cubic NW [#221], interstitial calcium
functional: RPBE on r2SCAN geometries
remark: not checked against measurements
solution energy of Ca relative to bulk Ca: 1.15 eV

orthorhombic NiSi [#62], niobium on the silicon site, chemical-potential range limited by precipitation of the pure elements or by vacancies forming spontaneously, without other compounds as competing phases
functional: r2SCAN meta-GGA
remark: not checked against measurements
solution energy of Nb under Ni-rich conditions, relative to bulk Nb: 0.90 eV
solution energy of Nb under Si-rich conditions, relative to bulk Nb: 1.84 eV

cubic CTa [#225], interstitial iodine, lowest-energy site, I kicks out C and occupies its site, I coordinated by 6 Ta and 12 C, host C displaced off-lattice, I referenced to HI with H$_{2}$ as by-product
functional: RPBE on rescaled r2SCAN geometries
remark: not checked against measurements; the small cell strains the interstitial, raising its energy
E$_{sol}$ (no ZPE): 14.07 eV
ZPE-corrected solution energy (ZPE from r2SCAN): 14.11 eV

hexagonal Pd$_{2}$Si [#189], interstitial tungsten
functional: optB86b-vdW on r2SCAN geometries
remark: not checked against measurements; a lower, disordered structure isn't counted; it pushes an atom of Pd off its site
solution energy of W relative to bulk W: 2.79 eV

hexagonal AlCTi$_{2}$ [#194], rhodium on the titanium site
functional: r2SCAN meta-GGA
remark: not checked against measurements
Rh impurity formation energy, referenced to bulk Rh and bulk Ti: 1.44 eV

Mo3Al [Pm-3n], Os on Al's site, rich limits set by the pure elements or spontaneous vacancies, ignoring other compounds
functional: PBEsol on r2SCAN geometries
remark: not checked against measurements
solution energy of Os under Mo-rich conditions, relative to bulk Os: 0.60 eV
solution energy of Os under Al-rich conditions, relative to bulk Os: 1.56 eV

a-As$_{2}$Se$_{3}$, one CH4 molecule, most stable site in a single supercell, center 3.05 Å from the nearest unperturbed host atom, shortest guest–host distance d(H–As) = 2.98 Å
functional: rev-vdW-DF2 on r2SCAN+rVV10 geometries
remark: not checked against measurements; a learned potential made the glass
energy of solution from the gas phase (negative if energetically favourable): -0.17 eV

cubic AlRh [#221], antimony on the aluminum site, chemical-potential range limited by precipitation of the pure elements or by vacancies forming spontaneously, without other compounds as competing phases
functional: PBEsol on r2SCAN geometries
remark: not checked against measurements
solution energy of Sb under Rh-rich conditions, relative to bulk Sb: 0.91 eV
solution energy of Sb under Al-rich conditions, relative to bulk Sb: 2.84 eV

a-InGaZnO$_{4}$, one Ne atom, most stable site in a single supercell, center 2.15 Å from the nearest unperturbed host atom, shortest guest–host distance d(Ne–O) = 2.40 Å
functional: r2SCAN on r2SCAN+rVV10 geometries
remark: not checked against measurements; a learned potential made the glass
energy of solution from the gas phase (negative if energetically favourable): 0.72 eV

borosilicate glass with four B to 15 Si (modelled as Si30B8O72), one N2 molecule, at one cell's lowest site, centred 3.21 Å from the nearest atom of the undisturbed glass, closest contact N to B 3.11 Å
functional: rev-vdW-DF2 on r2SCAN+rVV10 geometries
remark: not checked against measurements; the glass is a bond-switching model
energy of solution from the gas phase (negative if energetically favourable): -0.31 eV

tetragonal N$_{2}$TaTi [#141], vanadium on the titanium site, atomically ordered alloy
functional: r2SCAN meta-GGA
remark: not checked against measurements
V impurity formation energy, referenced to bulk V and bulk Ti: 1.20 eV

hexagonal NV [#187], silver on the vanadium site
functional: RPBE on r2SCAN geometries
remark: not checked against measurements
Ag impurity formation energy, referenced to bulk Ag and bulk V: 6.58 eV

an extra V atom in amorphous Si3N4, charge 0, mean over cells' lowest sites
functional: HSE06 on r2SCAN geometries
remark: not checked against measurements; a learned potential made the glass; the guest binds to a flaw of the glass in some cells
formation energy with μ_V set to the energy of an isolated V atom: -3.89 eV

trigonal NNb$_{2}$ [#162], Cl trapped at a vacancy of N, minimum-energy N site, Cl bound to 6 Nb, vacancy formation energy included, Cl precursor HCl liberating H$_{2}$, N referenced to the pure element
functional: r2SCAN meta-GGA
remark: not checked against measurements
E$_{sol}$ (no ZPE): 6.04 eV
E$_{sol}$ (with ZPE): 6.06 eV

Ni2Al3 [P-3m1], Ir on Al's site, the lowest of the inequivalent sites, rich limits set by the pure elements or spontaneous vacancies, ignoring other compounds
functional: optB86b-vdW on r2SCAN geometries
remark: not checked against measurements
solution energy of Ir under Ni-rich conditions, relative to bulk Ir: 0.26 eV
solution energy of Ir under Al-rich conditions, relative to bulk Ir: 1.29 eV

an extra In atom in hydrogenated amorphous silicon carbonitride (SiCN:H) with 21% H, charge +1, Fermi level at mid-gap, mean over cells' lowest sites
functional: PBEsol on r2SCAN geometries
remark: not checked against measurements; the glass is a bond-switching model; the guest binds to a flaw of the glass in some cells; the glass settled further in some cells
solution energy relative to bulk In: 1.12 eV
formation energy with μ_In set to the energy of an isolated In atom: -1.61 eV